- fluorinated α-Al2O3(0001), with 10.2 F per nm², ligand transfer F* + Hhfac → hfac* + HF, which hands hfac to a top Al atom (originally bonded to 2 O and 2 F), 1.37 nm² cell: r2SCAN+rVV10 (remark: the starting site has a lower form) length of the new O-Al bond in the product 1.81 Å
- gaseous CHI, name: iodomethylene: ωB97M-V//ωB97X-D3(BJ) (remark: a ground state's spin is unsure) electronic energy of the triplet relative to the singlet 0.13 eV
- wurtzite GaN, W at an interstitial site, net spin moment: 0 μB for charge +6, 1 μB for charge +5, metastable defect configuration for charge +5: DD-r2SCAN (remark: the same atoms are lower as another defect; an unsure charge correction; such values missed their lab check) relaxation energy (charge +6, from the geometry of charge +5) 0.83 eV, Huang Rhys factor (charge +6, from the geometry of charge +5) 24, effective phonon energy (charge +6, along the +6/+5 configuration coordinate) 30 meV, relaxation energy (charge +5, from the geometry of charge +6) 0.72 eV, Huang Rhys factor (charge +5, from the geometry of charge +6) 22, effective phonon energy (charge +5, along the +6/+5 configuration coordinate) 28 meV
- Mo(110)/a-Al$_{2}$O$_{3}$/Mo(110) MIM structure with 6.2 added oxygen atoms per nm², Al atom (bonded to 4 O at 1.77 to 1.82 Å; 2.1 Å from the defect's centre; 2.5 Å into the amorphous Al2O3 from the electrode's outer plane) at an O vacancy (3.9 Å into the amorphous Al2O3 from the electrode's outer plane) in a stack: LAK ΔSCF on r2SCAN geometries (remark: atoms' shifts narrowly missed their lab check; one small model of the interface; the stack has a lower, rebuilt form; includes a wider rearrangement of the stack; the oxide's binding energies are probably too high) core-level Al 2p binding energy (from the Fermi level, calibrated to one measured line) 74.83 eV
- RuAl (Pm$\bar{3}$m), substitutional Si on the Al site at the [001](110) unstable stacking fault: r2SCAN meta-GGA (remark: not checked against measurements; this method probably overstates the magnetism; the straight path's top, though a path that relaxes sideways is lower) segregation energy (on the site nearest the fault plane, negative if bound) -0.210 eV
- Ti-doped layered hexagonal GaN with charge-compensating cation vacancies (Ti on 18.8%, vacancies on 6.25% of cation sites), layers held flat, stress-free, Ga$_{36}$Ti$_{9}$N$_{48}$ SQS supercell, one configuration: r2SCAN meta-GGA (remark: not checked against measurements) lattice constant a 3.342 Å, lattice constant c 4.575 Å
- dissociative electron capture by C$_{3}$H$_{6}$ in the gas phase giving C$_{2}$H$_{3}$ + CH$_{3}$⁻, parent molecule: propene: B2GP-PLYP-D3(BJ)//ωB97X-D3(BJ) (remark: not checked against measurements) thermochemical threshold energy at 0 K 4.29 eV
- GaN (P63mc) with Be on 6.25% of the Ga sites (2.7×10²¹ cm⁻³), periodic array of neutral dopants, at the undoped r2SCAN lattice, no spin-orbit coupling: TASK on r2SCAN geometries (remark: the same calculation in HSE06 missed its lab check) optical effective mass of the holes 1.46 m_e, unscreened plasma energy 1.61 eV
- bare C54-TiSi2(001), reaction Hacac → C5H7O2* + H* (by C-H scission, with further changes of bonds; Hacac = acetylacetone (enol)), 1.57 nm² cell, gas at 10 Pa: transition-state theory on rev-vdW-DF2//r2SCAN+rVV10 (remark: this method missed its lab check on sticking probabilities; assumes that the H is carried off; other bonds change too; the slab has a lower form; with estimated vibrations) log10 of the net rate per site in s⁻¹, ignoring competing reactions (150 °C) -3.3, log10 of the net rate per site in s⁻¹, ignoring competing reactions (250 °C) -0.4, log10 of the net rate per site in s⁻¹, ignoring competing reactions (350 °C) 1.5, log10 of the net rate per site in s⁻¹, ignoring competing reactions (450 °C) 2.9
- YIrGe$_{2}$ (Immm), r2SCAN-optimized geometry with lattice parameters a < b < c: LAK + Boltzmann transport with a constant relaxation time (remark: the same calculation in r2SCAN missed its lab check on Hall coefficients for a constant mean free path; so anisotropic that a polycrystal's value can lie far from the mean) ordinary weak-field Hall coefficient at 295 K (negative if electron-like) (field along a) -20.7 ×10⁻¹⁰ m³/C, ordinary weak-field Hall coefficient at 295 K (negative if electron-like) (field along b) 4.88 ×10⁻¹⁰ m³/C, ordinary weak-field Hall coefficient at 295 K (negative if electron-like) (field along c) 3.20 ×10⁻¹⁰ m³/C, ordinary weak-field Hall coefficient at 295 K (negative if electron-like) (averaged over directions) -4.21 ×10⁻¹⁰ m³/C
- gallium zinc oxide (amorphous, 1 Ga per 5 Zn), O atom (bonded to 4 Zn; 3.44 Å from the defect) at interstitial H (charge +1; as a hydroxyl; nearest metals Zn at 2.6 Å, Zn at 2.7 Å, Zn at 2.8 Å, Zn at 3.0 Å and Zn at 3.0 Å): LAK on r2SCAN geometries (remark: such values missed their lab check; a learned potential made the glass; includes a lasting rearrangement of the glass) quadrupole coupling C_Q of ¹⁷O -1.75 MHz
- rutile cell of 16 TiO$_{2}$ formula units with substitution of 1 Sr for Ti and 2 F for O, most stable configuration found, fully relaxed cell, P1 symmetry, parent rutile axes a ≤ b, monodomain response at 0 K and fixed strain: DFT-LDA (remark: the same calculation in r2SCAN+rVV10 missed its lab check; the rutile cell can't hold a distortion that may lower it; the cell is polar, so this may be a frozen ferroelectric's response; undoped rutile TiO2 comes out much too soft) mean static permittivity 226, static permittivity along a 203, static permittivity along b 190, static permittivity along c 286
- polar orthorhombic (Pca21) ZrO$_{2}$ with Ce on 18.8% of the cation sites, stress-free, one Zr$_{26}$Ce$_{6}$O$_{64}$ SQS, homogeneous ferroelectric reversal, oxygen shifting across the cation planes via the Pbcm phase: HSE06 on r2SCAN+rVV10 geometries computed band gap (at the transition state) 3.66 eV
- amorphous InGaZnO$_{4}$ (a-InGaZnO$_{4}$), Ga atom (bonded to 5 O; 3.92 Å from the defect) at an O vacancy holding two H (charge 0; as two H on metals; the missing O was bonded to 1 In and 2 Ga; nearest metals Ga at 2.0 Å, Ga at 2.0 Å, In at 2.4 Å, Zn at 2.9 Å and Zn at 3.0 Å): r2SCAN meta-GGA (remark: not checked against measurements; a learned potential made the glass; with the core hole its sign may differ) initial-state Ga 1s binding-energy shift (relative to its element's mean in the defect-free film) 0.03 eV, initial-state Ga 1s binding-energy shift (relative to the same atom without the defect) -0.06 eV
- ScSi (Cmcm), Si-rich by 0.2 at.%: RPBE + transition-state theory with r2SCAN vibrations (remark: the same calculation in r2SCAN missed its lab check on diffusion in compounds; a lower path may exist) Arrhenius activation energy at 300 °C of the net-transport (not tracer) diffusivity of whole formula units (along b) 3.31 eV, log10 of the net-transport (not tracer) diffusivity of whole formula units in cm²/s at 100 °C (along b) -46.3, log10 of the net-transport (not tracer) diffusivity of whole formula units in cm²/s at 300 °C (along b) -30.8, log10 of the net-transport (not tracer) diffusivity of whole formula units in cm²/s at 400 °C (along b) -26.5
- L21 Ni$_{2}$ZrSn: RPBE + Boltzmann transport with electron-phonon scattering (remark: the same calculation in r2SCAN missed its lab check) phonon-limited resistivity at 295 K 57.3 μΩ cm, electron mean free path at 295 K, as ρλ over the phonon-limited resistivity 2.42 nm
- Al substitution for Si at the (112)[1$\bar{1}$0] symmetric tilt GB in C11b-type WSi$_{2}$, solute on a boundary-plane Si site, areal density one per 0.82 nm²: r2SCAN meta-GGA (remark: not checked against measurements; the solute relaxes over 1 Å off that site) segregation energy from a substitutional site in bulk WSi2 (negative if bound) 0.13 eV
- Ta$_{2}$C (P$\bar{3}$m1), Ni atom occupying a Ta lattice site, rich limits from the elemental reference phases or the onset of spontaneous vacancy formation, neglecting secondary compound phases: r2SCAN meta-GGA (remark: not checked against measurements) solution energy (Ta-rich, Ni from bulk Ni) 2.96 eV, solution energy (C-rich, Ni from bulk Ni) 1.86 eV
- W at the coincidence interface of Cu(111) with β-Si3N4(0001), one solute atom per 0.50 nm², matched at 9:1 surface cells, rotated by 0°, Si3N4 strained by -0.3% and -0.3%: r2SCAN meta-GGA (remark: this method missed its lab check; an idealized interface, with no sites tried inside the Si3N4; the conductor would break within itself first; the fracture surfaces are metastable) Rice-Wang change in the work of separation per solute atom (negative if embrittling) (solute on the Cu fracture surface) 0.64 eV, change in the work of separation per area (solute on the Cu fracture surface) 0.21 J/m²
- amorphous SiO2 with 4.1 OH per nm², reaction O-H* + HfCl4 → O-HfCl3* + HCl at a full inhibitor layer of acetic acid (bound by AcOH + OH* → C2H3O2* + H2O; 3.4 per nm²), less one molecule per cell,, 1.45 nm² cell: optB88-vdW//r2SCAN+rVV10 (remark: not checked against measurements; one patch of a glass that a learned potential made; the slab has a lower form) transition-state energy (relative to the separated reactants) -0.50 eV, activation barrier (from the adsorbed state) 0.75 eV, shift of the transition-state energy by the inhibitor (inhibited less uninhibited surface, each at its best site) 0.19 eV, reaction energy (from the separated reactants to the adsorbed products) -0.81 eV, reaction energy (from the separated reactants to the separated products) -0.49 eV
- fully passivated Si(100)-2×1 with one NH$_{2}$ on each dimer atom along one side of the row and one H on each along the other, band of the wag of NH2 bonded to Si (mixed with the Si-N stretch of NH2 bonded to Si; 3 modes per cell) at the reacting site before the step N-H* + SiMe3(NMe2) → N-SiMe3* + HNMe2, 1.2 nm² surface cell: r2SCAN+rVV10 (remark: not checked against measurements; this method's intensities are noisy on Si and Ge, and weak ones by twofold or more; less sure, as it couples to atoms that were held) infrared intensity (per cell, field normal to the surface) 170 km/mol
- amorphous HfO2 with 6.7 OH per nm², reaction [C5H7O2]* + Ru(tmm)(CO)3 → [C5H7O2]Ru(tmm)(CO)2* + CO (Ru(tmm)(CO)3 = tricarbonyl(trimethylenemethane)ruthenium) at a full inhibitor layer of acetylacetone (enol) (bound by Hacac + OH* → C5H7O2* + H2O; 3.3 per nm²), less one molecule per cell,, 1.19 nm² cell, gas at 10 Pa: transition-state theory on r2SCAN+rVV10 (remark: not checked against measurements; an unconfirmed saddle; one patch of a glass that a learned potential made; with estimated vibrations) log10 of the net rate per site in s⁻¹, ignoring competing reactions (150 °C) -20.7, log10 of the net rate per site in s⁻¹, ignoring competing reactions (250 °C) -16.9, log10 of the net rate per site in s⁻¹, ignoring competing reactions (350 °C) -14.2
- monoclinic ZrO2 (P21/c), interstitial Na: r2SCAN meta-GGA Bader charge of the Na atom (defect charge +1) 0.82 e
- intermediate of the gas-phase ligand exchange Ru(Me-amd)2(CO)2 + BH3 → RuH(Me-amd)(CO)2 + BH2N(C(CH3)(NCH3))(CH3), singlet, with both the old and the new bonds; Me-amd: N,N'-dimethylacetamidinate: ωB97X-D3(BJ) B-N distance (bond that the reaction forms) 1.55 Å, B-N Mayer bond order (bond that the reaction forms) 0.83
- Ge(100) slab with N surface coverage of 12.5 atoms per square nanometre, built from the bare p(2×2) surface with buckled dimers, 1.28 nm² supercell: r2SCAN+rVV10 (remark: a rebuilt layer, which a real surface needn't reach; this method missed its lab check on level shifts) highest occupied level of the slab's upper half (relative to vacuum) -5.23 eV, lowest unoccupied level of the slab's upper half (relative to vacuum) -3.94 eV
- wurtzite GaN with 2.08% of the anions replaced by As, unstrained Ga$_{48}$N$_{47}$As supercell: r2SCAN+rVV10 (remark: not checked against measurements) lattice constant a 3.193 Å, lattice constant c 5.203 Å
- reaction Ru(CF3C(O)CC(CF3)O)(hfac)(CO)2* → Ru(hfac)(CO)2* + CF3C(O)CC(CF3)O* on Ru(0001), hfac: hexafluoroacetylacetonate: harmonic transition-state theory on optB88-vdW//rev-vdW-DF2 (remark: the same calculation in rev-vdW-DF2 missed its lab check on barriers; close to its periodic image, so may depend on the cell's size) log10 of the forward rate constant in s⁻¹ (200 °C) 3.5, log10 of the forward rate constant in s⁻¹ (300 °C) 5.1, log10 of the forward rate constant in s⁻¹ (400 °C) 6.2, log10 of the backward rate constant in s⁻¹ (300 °C, per site at unit coverages) -0.3
- an isolated pair of neutral Mn and Ba atoms, lowest electronic state found, relative to the separate atoms: scalar-relativistic LDA (remark: not checked against measurements) interaction energy (2.2 Å apart) -0.919 eV, interaction energy (2.4 Å apart) -1.006 eV, interaction energy (2.6 Å apart) -0.948 eV
- cyclo[C(CHCH)CCHCHCHCH]* → cyclo[C(CHCH)CCCHCHCH]* + H* on Mo(321): rev-vdW-DF2 (remark: not checked against measurements) reaction energy (each species adsorbed separately) -0.97 eV
- cubic Y$_{2}$O$_{3}$ (Ia$\bar{3}$), Si atom occupying an Y lattice site neighboring a vacant O site, most favourable atomic arrangement for each defect charge: DD-r2SCAN (remark: not checked against measurements) lowest principal value of the elastic dipole (positive if it expands the crystal) (charge +1, Fermi level at the valence band top) -12.2 eV, middle principal value of the elastic dipole (positive if it expands the crystal) (charge +1, Fermi level at the valence band top) -8.2 eV, highest principal value of the elastic dipole (positive if it expands the crystal) (charge +1, Fermi level at the valence band top) -6.6 eV
- MgZn$_{7}$Se$_{8}$ (F$\bar{4}$3m), Zr atom occupying a Mg lattice site, ordered alloy, under the most favorable growth conditions for the defect, Δμ_Zr = -1.49 eV and Δμ_Mg = -1.28 eV relative to the elemental phases: r2SCAN with HSE06 band edges (remark: not checked against measurements) formation energy with Fermi level at valence band top (charge +2) -1.36 eV, formation energy with Fermi level at valence band top (charge +1) 0.14 eV, formation energy with Fermi level at valence band top (charge 0) 2.46 eV, formation energy with Fermi level in mid gap 1.14 eV
- gas-phase reaction SiHBr3 → SiHBr2 + Br: ωB97M-V//PBE0-D3(BJ) bond dissociation enthalpy at 298 K 373.8 kJ/mol, Gibbs energy of reaction at 298 K and 1 bar 330 kJ/mol, Gibbs energy of reaction at 500 K and 1 bar 300 kJ/mol, Gibbs energy of reaction at 700 K and 1 bar 270 kJ/mol